| compound | space group | system | method | remark | result |
|---|---|---|---|---|---|
| gaseous Mn(OH)(Me-amd) | - | name: (N,N'-dimethylacetamidinato)(hydroxo)manganese | G0W0@ωB97X-D3(BJ)//ωB97X-D3(BJ) | not checked against measurements | electron binding energy of occupied level 13, numbered downward from the highest with degenerate levels taken together 11.7 eV; electron binding energy of occupied level 14, numbered downward from the highest with degenerate levels taken together 11.7 eV; electron binding energy of occupied level 15, numbered downward from the highest with degenerate levels taken together 12.6 eV; electron binding energy of occupied level 16, numbered downward from the highest with degenerate levels taken together 13.6 eV; electron binding energy of occupied level 17, numbered downward from the highest with degenerate levels taken together 13.7 eV; electron binding energy of occupied level 18, numbered downward from the highest with degenerate levels taken together 14.0 eV |
| pristine tungsten (110) substrate | - | Si atom (in C8H21N2Si; bonded to 2 H and 2 N, and to 2 W of the surface) of reacted SiH2(NEt2)2 (split into C8H21N2Si (on W) and H (on W)), coverage 0.67 per nm² | r2SCAN ΔSCF on r2SCAN+rVV10 geometries | its lab check passed, but had no case like this; other products may be lower | Si 2p3/2 core-level binding energy relative to E_F (calibrated against one experimental peak) 100.69 eV |
| reaction hfac* → CF2C(O)CHC(CF3)O* + F* on Al/Cu-terminated θ-CuAl2(101) | - | hfac: hexafluoroacetylacetonate | rev-vdW-DF2 | not checked against measurements; the surface itself rearranges | reaction energy with each species adsorbed separately -1.23 eV |
| B diffusion along the Σ5 (310)[001] symmetric tilt grain boundary in fcc Rh | - | - | RPBE | the same calculation in r2SCAN missed its lab check | activation energy for migration of interstitial B along [001] 1.05 eV; activation energy for migration of interstitial B along [13̄0] 0.89 eV |
| α-cristobalite SiO2(101) with 4.9 single silanols per nm² | - | band of the O-H stretch of weakly hydrogen-bonded OH bonded to Si (the lower in wavenumber of 2 such; 2 modes per cell) at the reacting site after the step Zn-O-H* + HfCl4 → Zn-O-HfCl3* + HCl (earlier: ZnMe2 binds at O-H and loses Me as CH4, then H2O replaces the grafted group's Me with OH, releasing CH4), 1.6 nm² cell | r2SCAN+rVV10 | such values missed their lab check in r2SCAN+rVV10; the product may have lower forms | minimum harmonic wavenumber among the band's modes 3695 cm^-1; maximum harmonic wavenumber among the band's modes 3706 cm^-1; harmonic frequency (E ⊥ surface) 3706 cm^-1; harmonic frequency ω as probed by a surface-parallel IR field 3699 cm^-1 |
| heavily vanadium-doped germanium (Fd-3m, 3.12% of sites substituted, 1.4×10²¹ cm⁻³) | - | periodic array of neutral dopants, at the undoped r2SCAN lattice, no spin-orbit coupling, conduction band edge taken at L | LAK on r2SCAN geometries | the same calculation in HSE06 missed its lab check | calculated doping-induced band gap change between the host-like band edges 0.300 eV |
| the first transition state in the aqueous cleavage of the Si-O bond of Si(OH)2F-OSiH3 (a cluster model of SiO2) by water | - | no further explicit waters, etchant at 1 mol/L, associative path; at this point: Si-O forms | B3LYP-D4/C-PCM | - | Si(central)–O(leaving) bond length 1.623 Å; magnitude of the imaginary vibrational frequency 139 cm^-1; bond-forming Si–O distance 2.331 Å; entering group–reaction centre–leaving group angle 80 deg |
| cubic OsSi | #221 | free-standing 0.47 nm diameter [100] nanowire, 4 atoms per repeat, as Os2Si2 | RPBE on rescaled r2SCAN geometries | this method missed its lab check on elements' work functions; run without spin, though it may be magnetic | work function Φ 4.39 eV |